Ba2Zn2Sb2O in P63/mmc / r2SCAN with spin–orbit coupling / r2SCAN band gap with spin-orbit coupling: 0.65 eV
K₂UB₂O₆ in R-3m / r2SCAN+U / spin splitting between the valence band edges: 1.98 eV / spin splitting between the conduction band edges: 0.87 eV